First-principles data

SiH₂I₂* → SiHI₂* + H* on Ni/Si-terminated NiSi(111) with 1.9 EtCp/nm² preadsorbed, 1.54 nm² of surface per periodic cell | optB88-vdW//rev-vdW-DF2 (remark: not checked against measurements) | surface reaction energy ΔE, each adsorbate in its own cell: -1.34 eV
amorphous InGaZnO₄ cooled from the melt at 270 K/ps, O atom (neighbours Ga at 1.84 Å (which has 4 O), Zn at 1.94 Å (4 O), Zn at 1.97 Å (4 O), In at 2.52 Å (6 O)), no defects, quench #5, broadening = 1 eV, energy calibrated to expt. ZnO peak | LAK with a full core hole on r2SCAN geometries (remark: such values missed their lab check; a learned potential made the glass) | O K-edge absorption onset at a cross section of 0.25 Mb: 532.48 eV | O K-edge XAS centroid (528–548 eV): 538.31 eV | O K-edge XANES peak energy (peak 1 of 2): 535.0 eV | O K-edge absorption peak energy (2nd of 2 peaks): 545.2 eV
amorphous In-Ga oxide (In:Ga = 1:5), In atom (bonded to 6 O at 2.12 to 2.25 Å), defect-free, quenched sample 6 | LAK on r2SCAN geometries (remark: such values missed their lab check, which had only other elements; a learned potential made the glass) | ¹¹⁵In C_Q: -118 MHz
zinc-blende indium phosphide (space group No. 216), Si-vacancy pair (SiIn–VP), charge 0, Cs symmetry, local vibrational mode: the highest of 6 | PBEsol at r2SCAN's lattice | harmonic frequency calculated in the 64-atom host supercell with one k-point: 364 cm-1
non-crystalline In–Ga–Zn oxide with [In]:[Ga]:[Zn] = 5:1:6, Zn atom (bonded to 4 O; 3.50 Å from the defect) at an O vacancy with one H 2.5 Å away (charge -1; as H on metal; the missing O was bonded to 2 In and 2 Zn; the metals nearest to the vacant site are In at 1.6 Å, In at 1.9 Å, In at 2.5 Å, Zn at 2.5 Å and Zn at 2.8 Å) | r2SCAN meta-GGA (remark: not checked against measurements; a learned potential made the glass; it may ionize in a larger cell; metals trap two of the electrons, and in HSE06 such forms are almost never as stable as charge +1; includes a lasting rearrangement of the glass; without the cell's charged background, about 0.2 eV higher per unit of positive charge; with the core hole its sign may differ) | Zn 1s binding energy shift in the initial-state approximation, relative to the Zn mean in the pristine film: -0.17 eV | initial-state zinc 1s core-electron binding energy minus that of the same atom without the defect: 0.02 eV
gaseous LaCl2(NEt2), name: dichloro(diethylamido)lanthanum | binary-encounter-Bethe (BEB) theory on Hartree-Fock orbitals with an ωB97M-V threshold (remark: not checked against measurements) | total cross section for ionization by electron impact at 70 eV: 24.0 Å² | total cross section for ionization by electron impact at 100 eV: 23.2 Å² | total cross section for ionization by electron impact at 200 eV: 18.2 Å² | total cross section for ionization by electron impact at 500 eV: 10.6 Å² | total cross section for ionization by electron impact at 1000 eV: 6.38 Å²
one H sitting in an O vacancy of amorphous In-Si oxide having In:Si = 14:1, mean across sites | DD-PBE0 (remark: a learned potential made the glass; not checked against measurements; some of its traps are shallow in r2SCAN, and may ionise in a larger cell; leaves out sites that trap nothing; at some sites another trap is over 1 eV lower) | (+/-) level's depth below the conduction band minimum: -0.80 eV | energy separation E_C − E_T for the +1/-1 transition, each charge state having made any downhill hop: -1.03 eV
non-crystalline In-Zn oxide of metal composition In:Zn = 5:1, O atom (bonded to 2 In and 2 Zn; 3.60 Å from the defect) at interstitial H (charge -1; as a hydroxyl; nearest metals Zn at 2.5 Å, Zn at 2.6 Å, In at 2.7 Å, In at 2.7 Å and In at 2.8 Å) | LAK on r2SCAN geometries (remark: such values missed their lab check; a learned potential made the glass; it may ionize in a larger cell; metals trap two of the electrons, and in HSE06 such forms are almost never as stable as charge +1) | nuclear quadrupole coupling constant C_Q of ¹⁷O: -2.34 MHz
gas-phase ion-pair formation e⁻ + SeH(NEt2) → SeH⁻ + NEt2⁺ (rearranged) + e⁻ | CCSD(T)//ωB97X-D3(BJ) (remark: not checked against measurements) | 0 K thermochemical limit for the reaction: 5.02 eV
Si(100)-(2×1), with one Cl on each dimer atom, after 3.4 exchanges per nm² of Cl for F, one impact of a neutral 25 eV Ar atom, incident along the normal, aimed at a point 0.1 Å from the highest Si atom, on a line that passes 0.58 Å from F 1.5 Å above the top and 0.10 Å from Si at the top, slab at 0 K | PBEsol on r2SCAN geometries (remark: not checked against measurements; one trajectory, not a mean) | lasting change in total energy on going from the undisturbed target and free incident particle to the relaxed target plus any departed particles at rest: 3.01 eV
amorphous LaAlO3, reaction Al-O + HF → Al-F + H-O of one molecule with one Al-O bond, at one 1.76 Å bond picked for a low product, with the attacked Al bonded to 4 O, and the leaving O to 2 Al and 1 La at angles of 95° and 121° to the bond | r2SCAN+rVV10 (remark: this method missed its lab check on reaction energies; a learned potential made the glass; other bonds change too; the search is unsure in glasses with a metal; the molecule falls apart with no barrier; the attacked bond doesn't fully break) | overall reaction energy from the free gas molecule and guest-free glass to the product (negative if downhill): -2.16 eV
grain boundary diffusion of Te along the Σ5 (310)[001] symmetric tilt grain boundary in fcc Rh | r2SCAN meta-GGA (remark: this method missed its lab check; may depend on the cell's width) | diffusion barrier of the Te interstitial or interstitialcy along [001]: 0.58 eV
W/Al(100), single adatom at a close-packed step | r2SCAN+rVV10 (remark: this method missed its lab check on metal adatoms; the adatom is metastable, as it's lower once it enters or rearranges the surface) | E_ads at the step foot (vs. free atom, negative = bound): -5.176 eV
the reaction HCOOH* → HCO* + OH* on Ir(211) precovered with 12.8 F per nm², 1.09 nm² cell | r2SCAN+rVV10//rev-vdW-DF2 (remark: the same calculation in rev-vdW-DF2 missed its lab check on clean surfaces' barriers; the barrier may be too high, as the path starts above the reactants' lowest state; the layer rearranges into a higher form than its reference, and a lower one may exist) | energy barrier for the surface reaction from the adsorbed initial state: 1.49 eV | apparent activation energy relative to the gas-phase reactant: 0.13 eV | transition-state energy relative to that on the clean surface, both referenced to the gas phase: 1.01 eV
WS₂ monolayer, one impact of a neutral 50 eV Ar atom, incident normally, aim point 0.1 Å from the uppermost atom, S, path passing top-level S at 0.10 Å and W 1.6 Å below the top at 1.73 Å, slab at 0 K | RPBE molecular dynamics (remark: not checked against measurements; one trajectory, not a mean) | number of lost slab bonds between the atoms that remain, after relaxing: 0.00
cubic ordered Mg₀.₂₅Zn₀.₇₅Se (space group No. 215), Bi-on-Zn substitution (BiZn), atomically ordered alloy | DD-RSH-CAM (remark: spin-orbit coupling matters here, and is left out; a lower state may be missing) | (2+/+) level relative to the valence band maximum: 0.38 eV | (2+/+) level's depth below the conduction band minimum: 2.99 eV | (+/0) level relative to the valence band maximum: 2.53 eV | (+/0) level's depth below the conduction band minimum: 0.84 eV | (0/-) level relative to the valence band maximum: 3.02 eV | (0/-) level's depth below the conduction band minimum: 0.35 eV
Hf-O bond scission in Hf(OSiH₃)₂(OH)-OSiH₃ (Hf silicate cluster model) by aqueous HF in the presence of H₃O⁺, via initial addition of the incoming ligand to the metal, 1 M etchant as a preformed complex, 3 added explicit waters | PBE0-D3(BJ)/SMD//B3LYP-D4 (remark: this method missed its lab check; in ωB97M-V/SMD it lies below a neighboring minimum, so is no barrier from that side; includes the metal's uptake of water; the metal may hold too few waters; forms with a further bridge, which can be much lower, were left out) | relative Gibbs energy of TS2 (hydrogen transfer, 25 °C, separated reactants as zero): -79.9 kJ/mol
gaseous GaF(OH)2, name: fluorodihydroxogallium | binary-encounter-Bethe (BEB) theory on G0W0 levels//ωB97X-D3(BJ) (remark: this method missed its lab check) | maximum total electron-impact ionization cross section: 7.87 Å²
m-zirconium dioxide, Si-vacancy pair (SiZr–VO), charge -1, spin 1/2, on the O site with 3 Zr at a mean 2.09 Å, about C1 symmetry, nucleus: O with 3 Zr at 2.06 to 2.12 Å, 2.89 Å from the atom with the most spin | HSE06 hybrid DFT | site-projected net spin of p character (PAW sphere): 0.015 electrons
gaseous GeMe2(NMe2), name: (dimethylamido)dimethylgermanium | binary-encounter-Bethe (BEB) theory on G0W0 levels//ωB97X-D3(BJ) (remark: not checked against measurements) | Maxwellian-averaged ionization rate coefficient at an electron temperature of 2 eV: 9.8e-16 m³/s | Maxwellian-averaged ionization rate coefficient at an electron temperature of 3 eV: 5.7e-15 m³/s | Maxwellian-averaged ionization rate coefficient at an electron temperature of 5 eV: 3.1e-14 m³/s | Maxwellian-averaged ionization rate coefficient at an electron temperature of 10 eV: 1.5e-13 m³/s
non-crystalline In-Zn oxide of metal composition In:Zn = 1:2, O atom (bonded to 2 In and 1 Zn; 3.58 Å from the defect) at interstitial H (charge -1; as H on metal; nearest metals Zn at 1.7 Å, Zn at 2.0 Å, In at 2.0 Å, In at 2.8 Å and Zn at 3.3 Å) | r2SCAN meta-GGA (remark: not checked against measurements; a learned potential made the glass; it may ionize in a larger cell; usually not the lowest form at this charge; without the cell's charged background, about 0.2 eV higher per unit of positive charge; with the core hole its sign may differ) | O 1s binding energy shift in the initial-state approximation, relative to the O mean in the pristine film: -1.14 eV | initial-state oxygen 1s core-electron binding energy minus that of the same atom without the defect: -0.08 eV
P incorporated in place of trivalent Si (bonded to three Si) near the interface of the Al₂O₃/Si(001) stack, distance from interface 2 0.6 Å, within Si, underside (001) face adjoining Al₂O₃ | HSE06 hybrid DFT (remark: one site in one model; shallow levels aren't counted) | stable defect charge state q from VBM to CBM of Si: 0.00 e
gas-phase silyl group transfer between ReCl₅ and SiH₂Cl₂ producing Re(SiHCl₂)Cl₄ and HCl | CCSD(T)//ωB97X-D3(BJ) (remark: not checked against measurements; strong spin-orbit coupling is left out; an atom bridges the metal and another atom in the product) | enthalpy of reaction at 298 K: 33.5 kJ/mol
hydroxylated monoclinic HfO2(-111), with 2.3 terminal OH, 2.3 bridging OH and 2.3 H2O per nm², reaction O-H* + AlCl3 → O-AlCl2* + HCl (first ligand exchange), 1.31 nm² cell | HSE06-D3(BJ)//r2SCAN+rVV10 (remark: r2SCAN+rVV10 missed its lab check on barriers; other bonds change too) | reaction barrier with respect to the adsorbed initial state: 0.81 eV | transition-state energy relative to the separated reactants: -2.38 eV | reverse activation barrier E_a,r with respect to the adsorbed products: 0.49 eV | overall kinetic barrier (largest E_later − E_earlier over all pairs of states, counting desorption): 0.99 eV
TiN(111), with a full layer of NH in the places of the next N, band of the bend of NH bonded to three Ti (mixed with the symmetric Ti-N stretch of NH bonded to three Ti; Ti-N stretch of NH bonded to three Ti; the 2nd highest in wavenumber of 3 such; 10 modes per cell), 0.9 nm² cell | rev-vdW-DF2 (remark: not checked against measurements; an idealized termination; less sure, as it couples to atoms that were held) | out-of-plane IR intensity per cell: 0.0 km/mol
non-crystalline In–Ga–Zn oxide with [In]:[Ga]:[Zn] = 2:1:3, Zn atom (neighbours O at 1.89, 1.94, 1.97 and 2.05 Å; nearest metal Zn at 2.73 Å; 2.72 Å from the defect) at interstitial H (charge +1; as a hydroxyl; nearest metals Ga at 2.4 Å, In at 2.5 Å, Zn at 2.6 Å, Zn at 2.7 Å and In at 3.2 Å) | r2SCAN ΔSCF (remark: not checked against measurements; a learned potential made the glass; includes a lasting rearrangement of the glass; without the cell's charged background, about 0.2 eV higher per unit of positive charge) | Zn 2p BE shift vs. mean Zn BE of the defect-free film: 0.16 eV
β-Ga2O3 (space group C2/m), Be on Ga's site next to C on O's site, charge 0, spin 1/2, on the Ga site with 4 O at a mean 1.84 Å and the O site with 3 Ga at a mean 1.87 Å, about C1 symmetry, nucleus: C with 1 O at 1.47 Å and 2 Ga at 1.96 to 1.99 Å, part of the defect and with the most spin | DD-PBE0 on HSE06 geometries (remark: this charge is never the stable one) | A_iso(¹³C): 116 MHz | dipolar part of the ¹³C hyperfine interaction, (A∥ − A_iso)/2: 70.8 MHz | Voronoi atomic spin population ρ: 0.724 electrons
(101) face of alpha-cristobalite SiO₂ carrying 4.9 hydroxyls per square nanometre as single silanols, Sn atom (in C8H21N2Sn; bonded to 2 N and C, and to O of the surface) of the adsorbed product of the step O-H* + Sn(tBu)(NMe2)3 → O-Sn(tBu)(NMe2)2* + HNMe2, 0.61 nm⁻² coverage | r2SCAN ΔSCF on r2SCAN+rVV10 geometries (remark: not checked against measurements; the product may have lower forms) | core-level Sn 3d5/2 binding-energy shift (relative to Sn bonded to 3 N and C in gaseous Sn(tBu)(NMe2)3): 1.24 eV | initial-state part of the Sn 3d5/2 shift (relative to Sn bonded to 3 N and C in gaseous Sn(tBu)(NMe2)3): 1.72 eV | final-state (screening) part of the Sn 3d5/2 shift (relative to Sn bonded to 3 N and C in gaseous Sn(tBu)(NMe2)3): -0.48 eV
amorphous Ga-Zn oxide (Ga:Zn = 2:1), Zn atom (bonded to 3 O; to 4 O without the defect; 2.46 Å from the defect) at an O vacancy holding one H (charge +1; as H on metal; the missing O was bonded to 2 Ga and 2 Zn; nearest metals Ga at 1.7 Å, Ga at 2.2 Å, Zn at 2.5 Å, Zn at 2.5 Å and Zn at 2.9 Å) | r2SCAN meta-GGA (remark: such values missed their lab check; a learned potential made the glass) | C_Q(⁶⁷Zn): 54.6 MHz | asymmetry η_Q of the quadrupole coupling tensor: 0.14
non-crystalline In-Ga oxide of metal composition In:Ga = 1:2, O atom (neighbours Ga at 1.88 Å (which has 5 O), Ga at 1.90 Å (4 O), Ga at 1.92 Å (4 O)), no defects, quench #4, broadening = 1 eV, energy calibrated to expt. ZnO peak | r2SCAN with half a core hole (remark: not checked against measurements; a learned potential made the glass) | maximum cross-section σ_max of the 1st of 4 O K-edge absorption peaks: 1.20 Mb | O K-edge absorption cross section at the 2nd of 4 peaks: 1.16 Mb | O K-edge XANES peak cross-section (peak 3 of 4): 0.94 Mb | O K-edge XAS intensity at the top of peak 4 of 4 (as a cross section): 0.49 Mb
clean Ti(0001), reaction CoCp(CO)2 → Co(C5H5)(CO)* + CO* (dissociative adsorption), cell cross-section 1.19 nm² parallel to the surface | r2SCAN+rVV10 (remark: this method missed its lab check on barriers; may bind too weakly, as it quenches the slab's magnetism in r2SCAN+rVV10; r2SCAN+rVV10's magnetism here may be an artefact) | energy barrier measured from the adsorbed state: 0.76 eV
gas-phase protolysis Co(tmeda)Cl2 + CH3CH(CH3)OH → Co(CH3CH(CH3)O)(tmeda)Cl + HCl, tmeda: tetramethylethylenediamine | ωB97X-D3(BJ) | reaction entropy change ΔS at 298 K and a pressure of 1 bar: -36.3 J/(mol K) | ΣZPE(products) − ΣZPE(reactants): -13.4 kJ/mol